According to PBEsol, Ru3WTa4 (I4/mmm) has an elastic tensor component C33 of 403.3 GPa, an elastic tensor component C44 of 102.0 GPa, a VRH Poisson's ratio of 0.345, a polycrystalline longitudinal sound velocity of 4.980 km/s, an aggregate shear-wave velocity VS of 2.424 km/s and a Debye characteristic temperature from elastic data of 323.7 K.

At the PBEsol level, B4AlP3As2 (R3m) shows an elastic tensor component C33 of 318.6 GPa, an elastic tensor component C44 of 72.26 GPa, a VRH Poisson's ratio of 0.215, an estimated Vickers hardness (empirical correlation) of 13.56 GPa, a polycrystalline longitudinal sound velocity of 8.147 km/s and an aggregate shear-wave velocity VS of 4.909 km/s.

At the PBEsol level, W2HfTa3 (P4/mmm) shows an elastic tensor component C33 of 287.9 GPa, an elastic tensor component C44 of 68.47 GPa, a VRH Poisson's ratio of 0.350, a polycrystalline longitudinal sound velocity of 4.141 km/s, an aggregate shear-wave velocity VS of 1.991 km/s and a Debye characteristic temperature from elastic data of 256.8 K.

According to HSE06, ZrBaP2 (R-3m) has an elastic tensor component C33 of 157.0 GPa, an elastic tensor component C44 of 61.42 GPa, a VRH Poisson's ratio of 0.238, a polycrystalline longitudinal sound velocity of 5.361 km/s, an aggregate shear-wave velocity VS of 3.142 km/s and a Debye characteristic temperature from elastic data of 356.1 K.